Computed values

Hf32N32O15 (P1, no. 1); r²SCAN; rigidity modulus: 106 GPa; modulus of elasticity: 276 GPa
(1 0 3) Mg2Pt2Rh surface (I4/mmm, no. 139); PBEsol; surface energy per unit area: 1.66 J/m²
Ca4Pb4Mg4W3TeO24 (P1); r2SCAN+rVV10; volumetric mass density: 7.38 g/cm^3; formation energy with respect to competing phases: 19 meV per atom; cohesive energy per atom: 5.59 eV/atom
GaIr4Sc5 (Pmma, no. 51); r²SCAN; volumetric mass density: 10.44 g/cm^3; formation energy with respect to competing phases: 8 meV per atom; cohesive energy per atom: 6.17 eV/atom; DOS(E_F): 0.18 per eV per atom
InMoNbO7 (P2_1/m, no. 11); G₀W₀@r2SCAN; bandgap calculated with G0W0: 3.06 eV
BNi6P2 (P-6, no. 174); r²SCAN; total magnetic moment per atom: 0.00 Bohr magnetons per atom
ScZr3C2NHF (R3m); r²SCAN; rigidity modulus: 117 GPa; modulus of elasticity: 283 GPa
AlZr3 (Pm-3n, no. 223); r²SCAN (remark: the magnetic order is undecided); largest site-resolved magnetic moment: 0.06 μB; net magnetization: 0.05 T; absolute value of the spin polarization at E_F: 36 %; magnetic energy difference ΔE = E_other − E_FM (lowest-energy other order): 2.5 meV per magnetic atom